Computed values

compound	space group	theory	result
LaBiOS2	P4/nmm	r2SCAN+rVV10, averaged at 300 K	mean hole mass 0.24 mₑ
Mg2V2O7	C2/m	HSE06 hybrid DFT	theoretical least direct gap 4.19 eV
orthorhombic Au<sub>2</sub>SO<sub>4</sub> (gold(I) sulfate)	C222, orthorhombic	r2SCAN, with polar phonons by Feynman's polaron	mass of the electrons' large polaron 0.902 mₑ
tetragonal PaNdO<sub>4</sub>	I4<sub>1</sub>/amd, tetragonal	r2SCAN meta-GGA	electronic permittivity 5.12; lowest optical vibration at Γ 95 cm⁻¹; highest vibration at Γ, with the longitudinal shift 638 cm⁻¹; mean frequency of the polar vibrations 239 cm⁻¹
orthorhombic ZnCuY	Imm2, orthorhombic	r2SCAN meta-GGA	density 6.47 g/cm³; energy above competing phases 9 meV/atom; cohesive energy 3.50 eV/atom; states at Fermi level 0.66 per eV per atom
rhombohedral In<sub>7</sub>Nb<sub>2</sub>C	R-3m, rhombohedral	r2SCAN meta-GGA	width of the hyperbolic range of photon energy 0.00 eV; chroma C* 2; lightness L* 90; redness a* 1; yellowness b* 1; least plasma energy over polarisations 3.58 eV
Li2PtAu	I4/mmm	r2SCAN+rVV10, from the Fermi surface	mean plasma frequency 7.41 eV
demicheleite-(I) (bismuth sulfide iodide)	-	r2SCAN+rVV10, averaged at 300 K	mean hole mass 1.24 mₑ
monoclinic TlRb<sub>2</sub>H<sub>3</sub>S<sub>3</sub>	Cm, monoclinic	an optimally tuned hybrid (PBE-based, with a spin-orbit correction)	theoretical excess of the least direct gap over the band gap, by the optimally tuned hybrid 0.58 eV
orthorhombic GaY<sub>4</sub>Ge<sub>3</sub>	Pmm2, orthorhombic	r2SCAN meta-GGA	magnetic moment 0.00 μB/atom
trigonal ZnCd<sub>2</sub>Ge<sub>3</sub>O<sub>9</sub>	P-3, trigonal	DD-r2SCANH with spin-orbit coupling	theoretical band gap 4.70 eV
orthorhombic In<sub>3</sub>AsSe<sub>3</sub>	Pmm2, orthorhombic	r2SCAN meta-GGA	density 5.18 g/cm³; energy above competing phases 13 meV/atom; cohesive energy 3.11 eV/atom
orthorhombic Ge<sub>3</sub>As<sub>2</sub>S<sub>3</sub>	Pmn2<sub>1</sub>, orthorhombic	r2SCAN+rVV10	holes' distance to the next band at their edge 0.60 eV; electrons' least distance to the next band, among the states near their edge 0.29 eV; holes' least distance to the next band, among the states near their edge 0.48 eV; mean hole mass within the layers 0.17 mₑ
trigonal ScBiO<sub>2</sub>S	P3m1, trigonal	HSE06 hybrid DFT	theoretical band gap 3.01 eV
monoclinic Ga<sub>2</sub>Mg<sub>2</sub>CaN<sub>4</sub>	C2/m, monoclinic	r2SCAN meta-GGA	magnetic moment 0.00 μB/atom
cubic InBiBa<sub>2</sub>O<sub>6</sub>	Fm-3m, cubic	rev-vdW-DF2	formation energy -2.06 eV/atom